methylated amorphous SiO2 (a model of SiOCH), with 2.8 Si-CH3 and 1.4 OH per nm², reaction O-H* + Ru(dmpd)2 → O-Ru(dmpd)* + Hdmpd (Ru(dmpd)2 = bis(2,4-dimethylpentadienyl)ruthenium) at a full inhibitor layer of acetic acid (bound by AcOH + OH* → C2H3O2* + H2O; 0.7 per nm²), 1.45 nm² cell by ωB97M-V//r2SCAN+rVV10 (remark: not checked against measurements; a higher saddle may lie on the way; from a constrained structure, not a true saddle; one patch of a glass that a learned potential made; the slab may have a lower form; the true top may be higher) → transition-state energy referenced to the reactants at infinite separation 1.92 eV, E_a from the adsorbed state 2.63 eV, change in transition-state energy due to the inhibitor (inhibited − uninhibited, most favorable site on each) 1.50 eV
amorphous InGaZnO4, Ga atom (bonded to 4 O; 3.63 Å from the defect) at interstitial H (charge -1; as H on metal; nearest metals Zn at 1.7 Å, Ga at 1.7 Å, Zn at 2.7 Å, Ga at 3.2 Å and Ga at 3.2 Å) by HSE06 on r2SCAN geometries (remark: such values missed their lab check; a learned potential made the glass; usually not the lowest form at this charge) → ⁷¹Ga quadrupole coupling constant (C_Q) 22.5 MHz
initially bare TiN(100), then modified (N replaced by 2 O: 1.4 per nm²), recoil ejection of O from the surface, momentum imparted along the outward normal to the topmost atom, O, held to the surface by 1 O-Ti bond, 0.71 nm² surface cell at 0 K by r2SCAN meta-GGA (remark: not checked against measurements) → unrelaxed removal energy of neutral O (all atoms fixed) 7.50 eV
BCC Mo asymmetric tilt GB (Σ3, GB planes (111̄)/(1̄1̄5), tilt axis [11̄0]) by DFT (PBEsol) (remark: not checked against measurements) → work of separation per unit area 5.83 J m⁻²
the reaction CH3C(C)C(CH2)CH2* → CH3C(C)C(CH)CH2* + H* on Ru(10-15) by RPBE//rev-vdW-DF2 (remark: not checked against measurements) → surface reaction energy ΔE, each adsorbate in its own cell 0.33 eV
H₂O₂ adsorbed on OH-terminated amorphous Al₂O₃ (7.2 OH nm⁻²), molecular adsorption, coverage 0.90 nm⁻² by rev-vdW-DF2//r2SCAN+rVV10 (remark: not checked against measurements; one small patch, and a learned potential made the glass; the surface is metastable, as it has a lower form) → adsorption energy E_ads (negative = exothermic) -1.22 eV
[Pd(C₂H₃O₂)(H₂O)₃]+ in aqueous media, square planar, singlet, ligand bound by 1 carboxyl O; ligand, in any protonation state: acetate by ωB97M-V/SMD//B3LYP-D4 with 12 explicit outer waters → combined IAO charge of all outer-sphere H2O molecules 0.37 e
Si(111), with one Cl on each top Si atom, recoil ejection of Cl from the surface, kick along the outward normal to the Cl atom, which has 1 Cl-Si bond to the surface and is outermost, 1.15 nm² cell at 0 K by r2SCAN meta-GGA (remark: this method missed its lab check on differences between elements' cohesive energies) → unrelaxed removal energy of neutral Cl (all atoms fixed) 4.02 eV
Si–N bond cleavage in Si(OH)₃-NHSi(CH₃)₃ (a cluster model of SiCN) by H₃PO₄ in aqueous solution, 3 additional explicit water molecules, 1 M etchant, associative mechanism by LC-ωPBE-D3(BJ)/SMD//B3LYP-D4 (remark: this method missed its lab check; ωB97M-V's Si-N barriers are far below those from measured etch rates) → Gibbs free energy barrier at 25 °C (largest rise from the reactants or any preceding minimum) 24.3 kJ mol⁻¹, log10(k_Eyring/s⁻¹) per bond at 25 °C with 1 mol/L etchant 8.5
short-circuited TaN(111)/wz-ZnO(0001)/TaN(111) heterostructure with each electrode terminated by its N plane, 8 cation layers thick, rock-salt TaN strained to match the film, abrupt interfaces, single domain by PBEsol on r2SCAN+rVV10 geometries (remark: not checked against measurements; an electrode reconstructed; sensitive to the k-mesh; carriers spilled into the film in r2SCAN+rVV10, so barriers and fields reflect a pinned band edge, not the interface) → electric field across the film thickness (negative when opposing the polarisation) 3.2 MV/cm
monoclinic ZrO₂, F_O defect, Wyckoff position 4e, coordinated by 3 Zr and 1 O at 2.21 Å on average, Δμ_i = 0 for all elements (elemental references) by HSE06 hybrid DFT (remark: a lower state may be missing; not checked against measurements) → formation energy with the Fermi level at midgap -1.26 eV, thermodynamically stable charge state at E_F = E_VBM + E_g/2 1 e, formation energy (charge +1, Fermi level at VBM) -3.90 eV
CF₂ on unpassivated, bare Pd(111), molecular adsorption, coverage 0.95 nm⁻² by vdW-DF2 → shortest C(adsorbate)-Pd(surface) bond length 2.06 Å
F-decorated O vacancy near the interface of amorphous HfO₂ on amorphous InGaZn₄O₇, depth in a-HfO₂ = 1.0 Å, relative to interface 1 by HSE06 hybrid DFT (remark: one site in one model; shallow levels aren't counted) → charge state stable throughout the band gap of amorphous InGaZn₄O₇ 1 e
surface dissociation step AlH₃* + * → AlH₂* + H* on Al/Ni-terminated NiAl(110) by harmonic transition-state theory on optB88-vdW//rev-vdW-DF2 (remark: the same calculation in rev-vdW-DF2 missed its lab check on barriers) → log₁₀ of the forward rate constant k_f (s⁻¹) at 200 °C 12.9, log₁₀ of the forward rate constant k_f (s⁻¹) at 300 °C 13.1, log₁₀ of the forward rate constant k_f (s⁻¹) at 400 °C 13.1, log₁₀(k_−1/s⁻¹), reverse step, per site with θ = 1 for each reacting adsorbate, T = 300 °C 11.4, log₁₀ of the surface reaction probability per collision from the gas phase at 300 °C 0.0
gas-phase reaction Rh(EtCp)(C2H4)2 → Rh(C2H4)2 + EtCp by CCSD(T)//PBE0-D3(BJ) (remark: not checked against measurements) → BDE_298 369.0 kJ mol⁻¹
bare NiSi (010) substrate (Pnma axes, b < a, c), surface Si atom (bonded to 4 Ni and Si, and to O of the adsorbate; level with the adsorbate-free surface's top heavy atom) beside intact adsorbed WOCl4, adsorption density 0.89 nm⁻² by r2SCAN on r2SCAN+rVV10 geometries (remark: the thin slab distorts; the surface is metastable, as it has a lower form; at best metastable, as a reacted form is lower) → Si Bader charge (ground state) 0.98 e, Bader charge on core-ionised Si, counting the hole's positive charge 0.32 e
amorphous HfO₂ with 6.7×10¹⁴ OH/cm², reaction C4H9S* + H2 → BuSH + H* at a full inhibitor layer of butanethiol (bound by BuSH + OH* → C4H9S* + H2O; 3.3 per nm²), 1.19 nm² supercell, gas pressure 10 Pa by transition-state theory on r2SCAN+rVV10 (remark: this method missed its lab check on layers' densities and losses; one patch of a glass that a learned potential made) → log10 of the net rate per site in s⁻¹ at 150 °C, for this reaction in the absence of competing ones -19.4, log10 of the net rate per site in s⁻¹ at 250 °C, for this reaction in the absence of competing ones -15.2, log10 of the net rate per site in s⁻¹ at 350 °C, for this reaction in the absence of competing ones -12.3, log10 of the net rate per site in s⁻¹ at 450 °C, for this reaction in the absence of competing ones -10.2
the gas-phase reaction Si(NH2)(OMe)3 → Si(OMe)3 + NH2 by PBE0-D3(BJ) → length of the Si-N bond to the dissociating ligand before dissociation 1.697 Å, Σ(Wiberg-Mayer bond orders) to the leaving ligand 0.86, relaxed force constant of the bond that breaks 422 N/m, Bader charge of the leaving ligand in the reactant -0.77 e, electronic dissociation energy to unrelaxed fragments 489 kJ mol⁻¹
gaseous TiMeCl, name: chloro(methyl)titanium by r2SCAN-D4//ωB97X-D3(BJ) (remark: the singlet is spin-contaminated, so the true gap is probably about twice this) → singlet–triplet splitting ΔE_ST (singlet minus triplet, no ZPE) 0.41 eV
AlN(0001) with its top Al layer fully capped by NH₂ and NH₃ in a 3:1 ratio, Ga atom (bonded to 3 C, and to N of the surface) of intact adsorbed GaMe3, adsorption density 1.00 nm⁻² by PBEsol ΔSCF on r2SCAN+rVV10 geometries (remark: its lab check passed, but had no case like this; the slab has an unscreened polarization field; the slab's own field lowers the top's lines by roughly 0.55 eV against the substrate's; its calibration, in a metal, may not carry over) → E_B(Ga 2p3/2) (adsorbate-free surface E_vac = 0, calibrated to one experimental line) 1120.32 eV
CoSi₂ (Fm3̄m), fluorite, under uniaxial compressive stress in the [110] direction by r2SCAN meta-GGA (remark: past the first instability in r2SCAN) → compressive Cauchy stress at a compressive strain of 6% 8.57 GPa, compressive Cauchy stress at a compressive strain of 8% 10.3 GPa, compressive Cauchy stress at a compressive strain of 10% 11.5 GPa, compressive Cauchy stress at a compressive strain of 12% 13.4 GPa, compressive Cauchy stress at a compressive strain of 12.5% 13.4 GPa, compressive Cauchy stress at a compressive strain of 13% 13.6 GPa
bare W(110), surface W atom (bonded to 10 W, and to O of the adsorbate; 0.3 Å above the adsorbate-free surface's top heavy atom) beside reacted Si(OEt)4 (split into C6H15O3Si (on W) and C2H5O (on W)), coverage 0.88 per nm² by r2SCAN on r2SCAN+rVV10 geometries (remark: other products may be lower) → W Bader charge (ground state) 0.55 e, Bader charge on core-ionised W, counting the hole's positive charge 0.00 e
GaN(0001) surface with 3/4 ML OH and 1/4 ML H₂O atop Ga, after substitution of Cl for 1.0 OH per nm², reaction OH(surface) + HCl(g) → Cl(surface) + H2O(g), 1.05 nm² supercell by r2SCAN+rVV10 (remark: not checked against measurements; the polar slab has an unscreened field; the starting surface has a lower form) → mean energy change of the reaction on going from zero to this coverage -0.66 eV
near-interface Si dangling bond backed by three O, SiO₂ on Si(001), depth in a-SiO₂ = 3.1 Å, relative to interface 1 by HISS (remark: one site in one model; one charge is only metastable; the same calculation in HSE06 missed its lab check) → Fermi energy relative to the Si VBM at which charge states 0 and -1 are equally stable 1.89 eV
SiH2Cl2 adsorbed on β-Si3N4(0001) with 6.0 OH and 6.0 NH per nm², coverage 0.67 per nm², intact by ωB97M-V//r2SCAN+rVV10 (remark: not checked against measurements; the surface is metastable, as it has a lower form) → adsorption energy E_ads (negative = exothermic) -0.48 eV
polar Pca2₁ phase of HfO₂ with 6.25 cat.% Al and compensating vacancies on 1.56% of O sites, (001) thin film, 0% epitaxial strain, one Hf₃₀Al₂O₆₃ SQS supercell, lowest unconstrained path found for ferroelectric switching of 32 f.u. by DFT-LDA (remark: not checked against measurements) → ferroelectric switching barrier 39.8 meV per formula unit
gas-phase abstraction from SiH(CH₃)₃ by atomic hydrogen to form Si(CH₃)₃ and H₂ by transition-state theory with Eckart tunneling on CCSD(T)//ωB97X-D3(BJ) (remark: this method's rates of abstraction were about tenfold off measurements; a lower saddle may exist) → log₁₀ of the second-order rate constant (cm³ molecule⁻¹ s⁻¹) in the infinite-pressure limit at 100 °C -12.4, log₁₀ of the second-order rate constant (cm³ molecule⁻¹ s⁻¹) in the infinite-pressure limit at 200 °C -11.9, log₁₀ of the second-order rate constant (cm³ molecule⁻¹ s⁻¹) in the infinite-pressure limit at 300 °C -11.6, log₁₀ of the second-order rate constant (cm³ molecule⁻¹ s⁻¹) in the infinite-pressure limit at 400 °C -11.3
the reaction CF2C(O)CC(CF3)O* → CF3C(O)CC(CF)O* + F* on Cu(111) by rev-vdW-DF2 (remark: not checked against measurements) → surface reaction energy ΔE, each adsorbate in its own cell 0.03 eV
bare wurtzite ZnO(10-10), ligand transfer O* + Hhfac → O-H* + hfac*, which hands hfac to a top Zn atom (originally bonded to 3 O), 1.34 nm² cell by HSE06-D3(BJ)//r2SCAN+rVV10 (remark: not checked against measurements; a higher saddle may lie on the way; a lower path may exist; the saddle covers only a later part of the step; the saddle may be that of another motion) → activation barrier relative to the initial state 0.07 eV, energy of the TS referenced to the separated reactants -2.17 eV, overall barrier (largest rise from any state to a later one) 0.07 eV
gaseous AlHBr, name: bromohydridoaluminium by ωB97X-D3(BJ) → Al–H interatomic distance 1.597 Å, Al–Br interatomic distance 2.265 Å, θ_Br-Al-H 116 °
amorphous carbon-doped silicon oxide (SiCOH) with a methyl/Si molar ratio of unity (represented by Si₂₂C₂₂O₃₃H₆₆), reaction Si-O + H2O → Si-OH + H-O of one molecule with one Si-O bond, in the product state for one 1.62 Å bond selected for its low-energy transition state, attacked Si coordinated to 3 O and 1 C, leaving O to 2 Si at 152° to that bond by r2SCAN+rVV10 (remark: the glass is a bond-switching model) → q_Bader(attacked Si) 3.14 e, atoms-in-molecules (AIM) net charge of the leaving oxygen -1.50 e, Bader charge of the oxygen from the molecule -1.49 e, QTAIM charge of the transferred H atom 0.66 e
planar-constrained hexagonal h-GaN with 8.33% of the cations replaced by La, on a wurtzite-phase (0001) template at -1% epitaxial strain, single quasirandom Ga₄₄La₄N₄₈ supercell by DFT-LDA (remark: not checked against measurements) → a lattice parameter 3.190 Å, lattice parameter c 5.520 Å